Simulation summary

r2SCAN predicts that Ca4NBiSe (Cmcm, no. 63) has a theoretical maximum bandgap in the neighbourhood of the Fermi energy of 1.152 eV and a theoretical energy gap between occupied and unoccupied states of 1.152 eV. DD-r²SCANH gives Na substituting for Rb in RbICl (P-1) (1 in 10) a theoretical maximum bandgap in the neighbourhood of the Fermi energy of 4.240 eV and a theoretical energy gap between occupied and unoccupied states of 4.240 eV. HSE06 gives the point defect In_Ge in germylpotassium (P21/m, no. 11) (1/6 substitution) a theoretical maximum bandgap in the neighbourhood of the Fermi energy of 1.199 eV, a theoretical energy gap between occupied and unoccupied states of 1.199 eV, a net magnetic moment of the simulation cell (spin only) of 1 μ_B and a largest local magnetic moment (spin contribution) of 0.038 μ_B. BLYP predicts that a neutral He interstitial in NaLuRuH6 (F-43m) (36-atom cell) has a theoretical maximum bandgap in the neighbourhood of the Fermi energy of 2.647 eV and a theoretical energy gap between occupied and unoccupied states of 2.647 eV. PBEsol gives the point defect Ag_Al in cubic double perovskite strontium aluminum tantalate (1/4 substitution) a theoretical maximum bandgap in the neighbourhood of the Fermi energy of 2.150 eV and a theoretical energy gap between occupied and unoccupied states of 0.000 eV. HSE06 gives the point defect Hg_Cd in wurtz-stannite Cu2CdSiS4 (1/4 substitution) a theoretical maximum bandgap in the neighbourhood of the Fermi energy of 2.091 eV and a theoretical energy gap between occupied and unoccupied states of 2.091 eV. In experiments on undoped Cu2CdSiS4 (orthorhombic, Pmn21), the band gap is 2.45 eV. r2SCAN predicts that the neutral point defect Cd_La in La3CdAlS7 (P63, no. 173) (24-atom simulation cell) has a theoretical maximum bandgap in the neighbourhood of the Fermi energy of 2.568 eV and a theoretical energy gap between occupied and unoccupied states of 0.000 eV. rVV10 gives ZrSn4S2Se8 (P3m1, no. 156) a theoretical maximum bandgap in the neighbourhood of the Fermi energy of 0.377 eV and a theoretical energy gap between occupied and unoccupied states of 0.377 eV. PBEsol gives the point defect S_O (site 3 of 3) in strontium tellurite (P21/c, no. 14) (1/24 substitution) a theoretical maximum bandgap in the neighbourhood of the Fermi energy of 3.267 eV and a theoretical energy gap between occupied and unoccupied states of 3.267 eV. r2SCAN predicts that the point defect I_S (site 1 of 3) in AgCd2GaS4 (Pmn21, no. 31) (1/16 substitution) has a theoretical maximum bandgap in the neighbourhood of the Fermi energy of 1.487 eV and a theoretical energy gap between occupied and unoccupied states of 0.000 eV. When undoped AgCd2GaS4 (orthorhombic, Pmn21) is measured, the optical gap is 2.15 eV (300 K). HSE06 predicts that LiScPdSn (F-43m, no. 216) has a theoretical maximum bandgap in the neighbourhood of the Fermi energy of 0.599 eV and a theoretical energy gap between occupied and unoccupied states of 0.599 eV. r²SCAN+D3(BJ) predicts that Cl substituting for O (site 4 of 6) in Ca2LaRuO6 (Pc) (1 in 24) (remark: not the ground state) has a theoretical maximum bandgap in the neighbourhood of the Fermi energy of 0.497 eV and a theoretical energy gap between occupied and unoccupied states of 0.042 eV. r2SCAN predicts that the point defect S_O (site 1 of 4) in ordered Mg0.875Zn0.125O (Pmmm, no. 47) (1/16 substitution) has a theoretical maximum bandgap in the neighbourhood of the Fermi energy of 4.076 eV and a theoretical energy gap between occupied and unoccupied states of 4.076 eV. HSE06 predicts that Si substituting for In (site 3 of 3) in In3GaAl4As8 (Cm) (1 in 6) (remark: doubtful) has a theoretical maximum bandgap in the neighbourhood of the Fermi energy of 0.976 eV, a net magnetic moment of the simulation cell (spin only) of 0.000 μ_B and a largest local magnetic moment (spin contribution) of 0.000 μ_B. rev-vdW-DF2 gives the point defect Te_Se (6-fold site) in Ca2Al2Se5 (P-3m1, no. 164) (1/20 substitution) a theoretical maximum bandgap in the neighbourhood of the Fermi energy of 0.491 eV and a theoretical energy gap between occupied and unoccupied states of 0.491 eV. HSE06 gives the point defect Au_Zn in ordered Mg0.5Zn0.5SiP2 (I-4, no. 82) (1/5 substitution) a theoretical maximum bandgap in the neighbourhood of the Fermi energy of 1.039 eV, a theoretical energy gap between occupied and unoccupied states of 0.412 eV, a net magnetic moment of the simulation cell (spin only) of 1 μ_B and a largest local magnetic moment (spin contribution) of 0.175 μ_B. HSE06+D3(BJ) gives HfSnS4 (P-3m1, no. 164) a theoretical maximum bandgap in the neighbourhood of the Fermi energy of 1.958 eV and a theoretical energy gap between occupied and unoccupied states of 1.958 eV. HSE06 gives Cu substituting for Zn in Cd3ZnSSe3 (Amm2) (1 in 4) a theoretical maximum bandgap in the neighbourhood of the Fermi energy of 1.419 eV and a theoretical energy gap between occupied and unoccupied states of 0.000 eV. DD-RSH-CAM predicts that a neutral As vacancy (site 1 of 4) in Al3As2Sb (Pm) (48-atom cell) (remark: doubtful) has a theoretical maximum bandgap in the neighbourhood of the Fermi energy of 0.340 eV, a theoretical energy gap between occupied and unoccupied states of 0.340 eV and a net magnetic moment of the simulation cell (spin only) of 1 μ_B. HSE06 predicts that the neutral point defect Vac_Ac in Ac2PH2Br (P-3m1, no. 164) (24-atom simulation cell) has a theoretical maximum bandgap in the neighbourhood of the Fermi energy of 1.989 eV and a theoretical energy gap between occupied and unoccupied states of 0.000 eV. rMS-RPBEl gives the point defect Tl_Ge in GeAs2Te4 (R-3m, no. 166) (1/4 substitution) a theoretical maximum bandgap in the neighbourhood of the Fermi energy of 0.247 eV and a theoretical energy gap between occupied and unoccupied states of 0.000 eV. HISS gives spinel CdIn2O4 (Fd-3m) a theoretical maximum bandgap in the neighbourhood of the Fermi energy of 3.588 eV and a theoretical energy gap between occupied and unoccupied states of 3.588 eV. HSE06 predicts that the point defect F_N in cubic tricopper nitride (1/8 substitution) has a theoretical maximum bandgap in the neighbourhood of the Fermi energy of 1.125 eV and a theoretical energy gap between occupied and unoccupied states of 1.125 eV. In experiments on undoped Cu3N (Pm-3m), the band gap is 1.75 eV. LDA predicts that the point defect Ba_Cs in Cs2PtF4Cl2 (I4/mmm, no. 139) (1/8 substitution) has a theoretical maximum bandgap in the neighbourhood of the Fermi energy of 1.614 eV and a theoretical energy gap between occupied and unoccupied states of 0.000 eV.